Calculated properties

[r2SCAN+rVV10] film of hexagonal vanadium aluminum carbide (0001) on cubic Cu3Au(111): work of separation = 4.05 J/m², shortest distance across = 2.44 Å, contact potential = -0.146 eV
[r2SCAN+rVV10] film of cubic iridium(100) on tetragonal strontium orthotitanate (001): shortest distance across = 2.21 Å, interface dipole = 3.97 eV
[r2SCAN+rVV10] film of cubic Cu3Au(100) on cubic terbium nitride (100) (remark: this method failed a lab check: work of separation): work of separation = 2.06 J/m²
[r2SCAN+rVV10] film of tetragonal InGaP2(001) [zincblende (100)] on tetragonal copper cadmium tin sulfide (001): work of separation = 1.50 J/m², shortest distance across = 2.23 Å, interface dipole = 0.176 eV
[r2SCAN+rVV10] P63/mmc Ta3AlC2(0001) on R-3m CaCN2(11-20), fit 2: shortest distance across = 2.08 Å, interface dipole = 2.77 eV
[HSE06 + spin-orbit coupling] gallium nitride/InAlN (In fraction 0.1875) heterojunction grown on AlN(0001): electron barrier from the first layer into the second = 0.198 eV, calculated first layer's gap = 3.32 eV, calculated second layer's gap = 3.61 eV
[r2SCAN+rVV10] ruthenium(0001)/rutile-type titanium dioxide (100) interface: spacing = 1.71 Å
[r2SCAN+rVV10] film of cubic gold(111) on orthorhombic Cu2MgSiSe4(010) (remark: this method failed a lab check: work of separation): work of separation = 0.842 J/m²
[r2SCAN+rVV10] film of cubic iridium(110) on cubic lanthanum oxide (110): shortest distance across = 2.04 Å, interface dipole = 2.73 eV
[r2SCAN+rVV10 with HSE06 band edges] cubic barium zirconate (100)/cubic germanium(100) heterointerface: valence offset (film less substrate) = -3.84 eV, conduction offset (film less substrate) = 0.171 eV
[r2SCAN+rVV10] film of cubic gallium phosphide (110) on tetragonal RbAgO(110), coincidence cell 2: work of separation = 0.354 J/m², shortest distance across = 2.89 Å, interface dipole = 1.62 eV
[r2SCAN+rVV10 with HSE06 band edges] hexagonal nickel nitride (10-11) on top of hexagonal indium nitride (10-10) (remark: this method failed a lab check: a barrier's change between two metals on one substrate): electron barrier = -0.509 eV, hole barrier = 1.19 eV
[r2SCAN+rVV10 with HSE06 band edges] orthorhombic potassium triselenide (110)/tetragonal copper gallium sulfide (101) heterointerface, coincidence cell 2: valence offset (film less substrate) = -0.0711 eV, conduction offset (film less substrate) = -0.771 eV
[r2SCAN+rVV10] Fm-3m TiN(100) on P63/mmc MoSe2(0001), fit 2 (remark: this method failed a lab check: work of separation): work of separation = 0.777 J/m²
[r2SCAN+rVV10] two-layer CoCl2O8: work of separation = 0.192 J/m², shear stiffness = 54.2 GPa/nm, gap between the layers' outermost nuclei = 0.712 Å
[r2SCAN+rVV10] rhodium(111)/Zr-ended calcium zirconate (010) interface: spacing = 2.05 Å